PbC5 (space group P3m1, #156)
functional: PET-MAD-S 1.6 (machine-learned potential)
elastic constant C11: 527.1 GPa
elastic constant C12: 146.4 GPa
elastic constant C13: -0.94 GPa
elastic constant C33: 159.5 GPa
elastic constant C44: -89.18 GPa

NaAuCl2 (space group Amm2, #38), at p = 2 GPa
functional: PET-OMat-S (machine-learned potential)
atomic volume: 22 Å3/atom

LaYSc2O6 (space group P4/mmm, #123)
functional: HSEsol
theoretical energy gap: 3.9 eV

PtSSe, 2D sheet, ε_biax = -0.8% in plane
functional: PBEsol
lowest Γ-point phonon frequency excluding acoustic modes (imaginary reported as negative): 208.9 1/cm

CaNi2As2 (space group I4/mmm)
functional: PBEsol
atomic volume: 16 Å3/atom

SrHfSb6 (space group Cm, #8)
functional: PBE
a-axis lattice constant: 9.456 angstrom
unit-cell parameter b: 8.571 angstrom
lattice parameter c: 6.005 angstrom
mass density: 7.113 g/cm^3
mean nearest-neighbor separation: 2.984 angstrom
β (conventional cell): 107.0 deg

CdPbPF (space group P-6m2, #187)
functional: LDA
E_f: -0.6 eV/atom

TiSnTe4 (space group P3m1, #156)
functional: rev-vdW-DF2
mean density of states in a window of roughly ±0.2 eV centred on EF: 0.599 states/eV per atom

Ga4AlAs5 (space group I-4m2)
functional: PET-MAD-S 1.6 (machine-learned potential)
lowest Γ-point phonon frequency excluding acoustic modes (imaginary reported as negative): 61.14 1/cm

CoZn (space group P-6m2, #187), biaxial ε∥ = +1.5%, (0001) plane
functional: PBEsol
atomic volume: 12 Å3/atom

MoPt2 (space group Immm, #71), under +4.5% shear between [001] and [010]
functional: EAM (force field)
E_strain: 5.186 meV per atom
shear component of the stress tensor: 2.418 GPa

Li4AuCuSb2 (space group R3m, #160)
functional: optB88-vdW
bulk modulus: 54 GPa